First-principles data

At the GGA-PBEsol level, RbHBrI (space group Pm) (remark: without LO-TO splitting) shows an ω$_{max}$(Γ) of 1422 cm^-1. According to r²SCAN, Sc2HfTe4 (space group Cmmm) (+1% biaxial strain in the (001) plane) (remark: without LO-TO splitting) has an ω$_{max}$(Γ) of 216 cm^-1. At the GGA-PBEsol level, K2SnNbO6 (space group Fm-3m) (remark: without LO-TO splitting) shows an ω$_{max}$(Γ) of 817 cm^-1. According to PET-MAD-S 1.6 (machine-learned potential), PdCd (space group Pm-3m) (on the lattice of PdIn) (remark: without LO-TO splitting) has an ω$_{max}$(Γ) of 148 cm^-1. According to PET-MAD-S 1.6 (machine-learned potential), Zn2PtAg (space group P4/mmm) (remark: without LO-TO splitting) has an ω$_{max}$(Γ) of 193 cm^-1. At the r²SCAN level, ZnSiSb$_{2}$ (space group Pna2$_{1}$) (remark: without LO-TO splitting) shows an ω$_{max}$(Γ) of 351 cm^-1. At the HSE level, Ca$_{2}$Rh$_{2}$Mg (space group Immm) (remark: without LO-TO splitting) shows an ω$_{max}$(Γ) of 303 cm^-1. According to r2SCAN+D3(BJ), Hf$_{2}$ZrSeTe$_{5}$ (space group P3m1) (at 4 GPa) (remark: without LO-TO splitting) has an ω$_{max}$(Γ) of 245 cm^-1. At the AM05 level, SrCuSeF (space group P4/nmm) (+2% uniaxial strain along [110]) (remark: without LO-TO splitting) shows an ω$_{max}$(Γ) of 301 cm^-1. At the HSE level, ScPdF$_{6}$ (space group P-1) (remark: without LO-TO splitting) shows an ω$_{max}$(Γ) of 631 cm^-1. At the GGA-PBEsol level, Pt$_{5}$Mg (space group P4/mmm) (remark: without LO-TO splitting) shows an ω$_{max}$(Γ) of 301 cm^-1. According to r²SCAN, BaCaIr2Ge6 (space group Amm2) (at 12 GPa) (remark: without LO-TO splitting) has an ω$_{max}$(Γ) of 289 cm^-1. At the HSE level, Mn2CoZn (space group P4mm) (at 10 GPa) (remark: doubtful; without LO-TO splitting) shows an ω$_{max}$(Γ) of 280 cm^-1. At the MACE-MPA-0 (machine-learned potential) level, Nb$_{4}$Ru$_{3}$Mo$_{2}$ (space group P-3m1) (remark: without LO-TO splitting) shows an ω$_{max}$(Γ) of 235 cm^-1. According to PET-OMat-S (machine-learned potential), HgZn$_{4}$SSe$_{4}$ (space group R3m) (remark: without LO-TO splitting) has an ω$_{max}$(Γ) of 299 cm^-1. According to r²SCAN, ZnAl$_{2}$SnO$_{6}$ (space group R3) (remark: without LO-TO splitting) has an ω$_{max}$(Γ) of 707 cm^-1.